First-principles data

When substitutional Sc on the Nb site (ScNb) in Nb3Au (space group #223) (1 out of 24) is calculated with GAM, the substitution energy is -0.14 eV.
When substitutional Bi on the Ta site (BiTa) in M'-gadolinium tantalate (1 out of 4) is calculated with HSE06, the substitution energy is 8.39 eV.
When Ge substituting for Mg in Mg3N2 (space group Ia-3) (1 in 24) is calculated with SevenNet-0 (machine-learned potential), the substitution energy is 1.18 eV.
We ran r2SCAN on substitutional B on the C site (BC) (next to 3 Ge and 1 Si) in Ge3SiC (space group #8) (1 out of 6) and found that its substitution energy is -0.92 eV.
When La substituting for Sr in Sr2Ag4GaSn3 (space group C222) (1 in 6) is calculated with PBEsol, the substitution energy is -0.49 eV.
We ran r²SCAN+D3(BJ)-ATM on substitutional Zn on the Al site (ZnAl) in ZrCuAl2 (space group #123) (1 out of 16) and found that its substitution energy is 0.55 eV.
We ran PET-MAD-S 1.6 (machine-learned potential) on Ge substituting for Sb in MgNi2Sb (space group Fm-3m) (1 in 8) and found that its substitution energy is -0.21 eV.
We ran HSE06 on Sn substituting for Mo in Mo2GaC MAX phase (space group P63/mmc) (1 in 16) and found that its substitution energy is 3.61 eV.
When Rh substituting for Co in delafossite PdCoO2 (space group R-3m) (1 in 7) is calculated with r2SCAN, the substitution energy is 1.52 eV.
When substitutional Cl on the Se site (ClSe) (site 3 of 3) in Mg3Zn5S5Se3 (space group #6) (1 out of 6) is calculated with r2SCAN, the substitution energy is 1.50 eV.
When substitutional Tl on the Cd site (TlCd) in MgCdHg2Se4 (space group #121) (1 out of 4) is calculated with HSE06, the substitution energy is 1.51 eV.
When substitutional Ni on the Co site (NiCo) in CoAuSn2 (space group #164) (1 out of 9) is calculated with PBEsol, the substitution energy is -0.42 eV.
When substitutional Co on the Fe site (CoFe) (next to 8 Fe) in Fe6Si (space group #166) (1 out of 24) is calculated with PET-OMat-S (machine-learned potential), the substitution energy is 0.10 eV.
When substitutional I on the Te site (ITe) in Li2MgGeTe4 (space group #82) (1 out of 16) is calculated with r2SCAN, the substitution energy is -0.13 eV.
We ran PET-OMAD-S (machine-learned potential) on substitutional Cd on the Hg site (CdHg) in Ca2HgSn (space group #225) (1 out of 8) and found that its substitution energy is 0.42 eV.
When substitutional Lu on the Y site (LuY) (site 2 of 2) in CaY2ZrO6 (space group #146) (1 out of 8) is calculated with r²SCAN+D3(BJ), the substitution energy is 0.12 eV.